Computed values

| compound | space group | case | theory | remark | result |
|---|---|---|---|---|---|
| tetragonal Cs₂MgCl₄ | I4/mmm | - | r²SCAN | - | incompressibility 21 GPa |
| hexagonal Ti₄CrAlC₂ | P6̄m2 | - | HISS | - | total magnetic moment per atom 0.3 μB per atom |
| Mg₂Pd₂Ga₃ | - | (001) film, about 12 Å thick (on the ordered crystal's own axes), with Al for the outermost Ga | LDA | - | average DOS within approximately ±0.2 eV of the Fermi level 0.350 states/eV per atom |
| Sr2ZnSeO6 | Fm-3m | - | LAK | doubtful | orientationally averaged effective hole mass (harmonic average) 1.160 mₑ |
| Ba2LaCu5S6 | C2/m | N substituting for S (3-fold site), 1 in 12 | r²SCAN | - | lattice parameter a 13.83 Å; b-axis lattice constant 4.102 Å; c 10.15 Å; mean dopant–neighbour distance over the 3 closest atoms 1.977 Å; per-atom volume change ΔV/V_0 -1.543 % |
| cubic Zr₂Ir₆B | Fm3̄m | (111)-oriented surface, 9.3 Å film | r²SCAN+SOC | doubtful: it includes the strain energy of another functional's geometry | specific surface energy 2.5 J m⁻² |
| orthorhombic TiSnS₂Se₂ | Imm2 | - | PET-OMat-S (machine-learned potential) | - | average volume per atom 24 Å³/atom |
| Cs2PdS2 | Immm | (010) surface, 18.4 Å film | GGA-PBEsol | - | ionization potential 3.7 eV |
| tetragonal Ta₄Nb₅Rh | P4/mmm | (101)-oriented surface, 9.6 Å film | r²SCAN+rVV10 | - | average DOS within approximately ±0.2 eV of the Fermi level 0.917 states/eV per atom |
| tetragonal TiMo₈ | I4/mmm | - | r²SCAN | - | lattice parameter a 9.453 Å; c 3.149 Å; ρ_calc 9.623 g/cm^3; mean nearest-neighbor separation 2.710 Å; closest atom–atom distance 2.684 Å |
| rhombohedral Ti₄Co₇Ge₃Si₃ | R3m | neutral Ti vacancy (12-fold site), 34-atom cell | GGA-PBEsol | - | average DOS within approximately ±0.4 eV of the Fermi level 0.587 states/eV per atom |
| cubic Laves phase NbCo₂ | - | - | PBEsol+DMFT | - | largest persistent d-electron local moment in the paramagnet 0.250 μ_B; largest instantaneous d-shell magnetic moment 1.755 μ_B |
| monoclinic Ni₅Ge | C2/m | (100)-oriented surface, 3.7 Å film | PET-OMat-S (machine-learned potential) | - | specific surface energy 2.3 J m⁻² |
| RuRhAl12 | Amm2 | neutral Al vacancy (next to 9 Al, 1 Rh and 1 Ru), 28-atom cell | vdW-DF-C09 | - | average DOS within approximately ±0.4 eV of the Fermi level 0.297 states/eV per atom |
| tetragonal GaAlAsSb | P4̄m2 | neutral interstitial Cu, 32-atom cell, from the pure elements | GGA-PBEsol | - | energy of formation 1.4 eV |
| AlB2-type magnesium diboride | - | C substituting for B, 1 in 48 | r²SCAN+rVV10 | - | average DOS within approximately ±0.4 eV of the Fermi level 0.205 states/eV per atom |
| orthorhombic Ti₂VO₆ | C222 | Pd substituting for vanadium, 1 in 4 | r²SCAN | - | mean dopant–neighbour distance over the 4 closest atoms 1.994 Å; per-atom volume change ΔV/V_0 -6.911 % |
| monoclinic Pt₂Ni₃B₂ | C2/m | (110)-oriented surface, 8.4 Å film | r²SCAN | - | WF 5.3 eV |
| trigonal HfNbCSn | P3̄m1 | (112̄0)-oriented surface, 6.5 Å film | r²SCAN+SOC | doubtful: it includes the strain energy of another functional's geometry | specific surface energy 2.1 J m⁻² |
| tetragonal LaCu₂InGe | P4/nmm | - | GAM | doubtful: it includes the strain energy of another functional's geometry | ΔH_f -0.2 eV/atom |
| Pd3Ag2Hg2 | C2/c | - | r²SCAN | - | mean bond length at the Ag site for 12-fold coordination 2.909 Å; mean bond length at the Hg site for 12-fold coordination 2.915 Å |
| Ca2PbBr6 | P-31m | (10-10) surface, 12.6 Å film | SevenNet-l3i5+D3(BJ) (machine-learned potential) | - | specific surface energy 0.4 J m⁻² |
| Ga3Al3P5Sb | P3m1 | - | r²SCAN+SOC | - | calculated energy gap between occupied and unoccupied states 0.024 eV |
| rhombohedral LiLa₂FeO₆ | R3̄ | Ag substituting for Fe, 1 in 4 | GGA-PBEsol | not the ground state | total spin moment per cell 9 μ_B; largest single-site spin moment (m_max) 2.229 μ_B |